First-principles data

free-standing (101) slab of tetragonal (P42/nmc) Hf₀.₅Zr₀.₅O₂ with 3 cation layers, clean slab, Hf and Zr on alternating planes, indexed to a 3.6 × 3.6 × 5.2 Å bulk cell
functional: r2SCAN+rVV10
remark: not checked against measurements; it may have no barrier to the lower form; only metastable
layer-averaged cation Bader charge (cation layer 1, numbered from the side with the higher vacuum level): 2.67 e
layer-averaged cation Bader charge (cation layer 2, numbered from the side with the higher vacuum level): 2.69 e
layer-averaged cation Bader charge (cation layer 3, numbered from the side with the higher vacuum level): 2.67 e

substrate-free HfO₂ film with a thickness of 2 cation layers, cut parallel to the (001) plane of the polar Pca21 crystal, uncapped film with its in-plane lattice relaxed, polar direction c, areas of the unrelaxed cut, sides named by that cut's polarization
functional: r2SCAN+rVV10
remark: not checked against measurements; the film left that phase as it relaxed, and what it became depends on the search
average Bader charge on the cations of cation plane 1, counting from the surface with positive polarization charge: 2.58 e
average Bader charge on the cations of cation plane 2, counting from the surface with positive polarization charge: 2.58 e

substrate-free ZrO₂ film with a thickness of 12 cation layers, cut parallel to the (001) plane of the polar Pca21 crystal, polar along c, both faces bare and identified by their as-cleaved polarity
functional: r2SCAN+rVV10
remark: not checked against measurements; the film left that phase as it relaxed, and what it became depends on the search
average Bader charge on the cations of cation plane 1, counting from the surface with positive polarization charge: 2.58 e
average Bader charge on the cations of cation plane 2, counting from the surface with positive polarization charge: 2.66 e
average Bader charge on the cations of cation plane 3, counting from the surface with positive polarization charge: 2.67 e
average Bader charge on the cations of cation plane 4, counting from the surface with positive polarization charge: 2.67 e
average Bader charge on the cations of cation plane 5, counting from the surface with positive polarization charge: 2.67 e
average Bader charge on the cations of cation plane 6, counting from the surface with positive polarization charge: 2.67 e